## In2O3 in Pbca, +3% biaxial strain in the (001) plane
GGA-PBE results
electron band mass: 0.12 m_e
experiment: unstrained In2O3 (Ia-3): electron mass = 0.3 m_e (density-of-states)

## rock-salt HfC in Fm-3m, -1.6% biaxial strain in the (001) plane
GGA-PBE results
mean atomic volume: 12 A^3/atom

## AgCdInSb2 in Cmc21, +2% biaxial strain in the (001) plane, other dimensions held
PBE+SOC results
DOS within ~0.2 eV of E<sub>F</sub>: 0.366 states/eV per atom

## SnPb<sub>3</sub>Se<sub>2</sub>Te<sub>2</sub> in C2/m, no. 12
PET-OMAD-S (machine-learned potential) results
formation energy from the elements: -0.4 eV/atom

## VWMoSi<sub>6</sub> in Fmm2, no. 42
GGA-PBEsol results
formation energy from the elements: -0.5 eV/atom

## Rb<sub>2</sub>ZnPtCl<sub>6</sub> in P-3m1, no. 164
DFT-LDA results
remark: doubtful: a missing or small moment may come from starting with too little spin, or none
DOS within ~0.2 eV of E<sub>F</sub>: 0.724 states/eV per atom

## YPd<sub>2</sub>Sb<sub>2</sub> in P4/nmm, no. 129
PW91 results
DOS within ~0.2 eV of E<sub>F</sub>: 0.492 states/eV per atom

## In<sub>5</sub>Sn in R32, no. 155
PBE+D3(BJ) results
DOS within ~0.2 eV of E<sub>F</sub>: 0.515 states/eV per atom

## VSSe, freestanding sheet, +1% in-plane biaxial strain
HSE results
remark: doubtful
valence band maximum below the vacuum level: 6.7 eV

## ordered Zn<sub>0.5</sub>Cd<sub>0.5</sub>Te in P-4m2, no. 115, biaxially strained by +1.2% in the (001) plane
r²SCAN results
strain energy per atom: 1.406 meV atom⁻¹
mean in-plane normal stress in the tension-positive convention: 0.626 GPa

## Au<sub>3</sub>Al<sub>2</sub>GaS<sub>6</sub> in Cm, no. 8
GGA-PBEsol results
mean distance d<sub>avg</sub> of the 4 nearest atoms from the S site: 2.431 Å

## VW<sub>4</sub>Ge<sub>3</sub>Si<sub>7</sub> in Cm, no. 8
r²SCAN+SOC results
remark: doubtful: it includes the strain energy of another functional's geometry
formation energy from the elements: -0.2 eV/atom

## Al<sub>2</sub>PCl in P-6m2, no. 187, same cell size and shape as Ga<sub>2</sub>PCl
rev-vdW-DF2 results
avg. NN distance r<sub>NN</sub>: 2.471 Å
mean distance d<sub>avg</sub> of the 3 nearest atoms from the Al site: 2.471 Å

## ordered YSc<sub>0.5</sub>In<sub>0.5</sub>N<sub>2</sub> in Cm, no. 8
PET-OMAD-S+D3(BJ) (machine-learned potential) results
mean atomic volume: 13 A^3/atom

## Mo3P in I-42m, -0.75% uniaxial strain along [001]
PET-OMat-S (machine-learned potential) results
strain energy per atom: 0.606 meV atom⁻¹
longitudinal stress in uniaxial tension (+) or compression (−): -1.851 GPa

## PbGe<sub>5</sub> in P2<sub>1</sub>, no. 4, (001) plane strained biaxially by +2%, remaining dimensions unchanged
GGA-PBEsol results
mean in-plane normal stress in the tension-positive convention: 2.453 GPa

## PbSiO<sub>4</sub> in Pmn2<sub>1</sub>, no. 31
MACE-MPA-0 (machine-learned potential) results
formation energy from the elements: -1.7 eV/atom

## CuGaO<sub>2</sub> in P3m1, no. 156
WC results
DOS within ~0.2 eV of E<sub>F</sub>: 0.410 states/eV per atom
average Fermi velocity: 1.373 10⁵ m/s
near-E<sub>F</sub> spin polarization: -18.94 %
maximum site-projected spin moment: 0.109 Bohr magnetons

## MgSc2O4 in I4/mmm
rSCAN results
hole effective mass (harmonic mean over directions): 1.082 m_e

## ordered TiGe<sub>0.5</sub>Si<sub>1.5</sub> in C2, no. 5, under +2.25% shear between [100] and [010]
GGA-PBE results
DOS within ~0.2 eV of E<sub>F</sub>: 0.378 states/eV per atom
strain energy per atom: 2.477 meV atom⁻¹
shear stress: 2.388 GPa

## TiReS<sub>2</sub>Se<sub>2</sub> in P3m1, no. 156
rVV10 results
maximum site-projected spin moment: 0.288 Bohr magnetons

## Pb<sub>3</sub>HfTi<sub>2</sub>O<sub>9</sub> in Pm, no. 6
GGA-PBEsol results
formation energy from the elements: -2.5 eV/atom

## AgMnO<sub>2</sub> in P6<sub>3</sub>/mmc, no. 194
LDA+U results
DOS within ~0.2 eV of E<sub>F</sub>: 0.418 states/eV per atom
near-E<sub>F</sub> spin polarization: 100 %
maximum site-projected spin moment: 3.978 Bohr magnetons

## NbSi7C8 in P3m1, +1.5% biaxial strain in the (0001) plane
GGA-PBEsol results
strain energy per atom: 8.034 meV atom⁻¹
mean in-plane normal stress in the tension-positive convention: 7.797 GPa